At the RPBE + defect scattering theory level, Al3 Zr4 (P6/mmm) (remark: not checked against measurements) shows a residual resistivity per at.% of excess Zr (dilute limit, with Zr on Al's site as the compensating defect) of 54.9 μΩ cm and a residual resistivity per at.% of excess Al (dilute limit, with Al on Zr's site as the compensating defect, at the 2d Zr site) of 20.3 μΩ cm. At the RPBE + defect scattering theory level, Al1 Zr1 (Cmcm) (remark: not checked against measurements) shows a residual resistivity per at.% of excess Zr (dilute limit, with Zr on Al's site as the compensating defect) of 40.0 μΩ cm and a residual resistivity per at.% of excess Al (dilute limit, with Al on Zr's site as the compensating defect) of 38.0 μΩ cm. According to RPBE + defect scattering theory, dizirconium silicide (Zr2Si) (I4/mcm) (remark: not checked against measurements; this defect holds the excess only below a site fraction of about 1e-04 at 400 °C) has a residual resistivity per at.% of excess Zr (dilute limit, with Si vacancy as the compensating defect) of 20.2 μΩ cm. According to PBEsol + defect scattering theory, zirconium disilicide (ZrSi2) (Cmcm) (remark: not checked against measurements; may not be converged with the cell's size) has a residual resistivity per at.% of excess Zr (dilute limit, with Si vacancy as the compensating defect, at the 4c Si site whose nearest neighbor is Si at 2.39 Å) of 94.8 μΩ cm.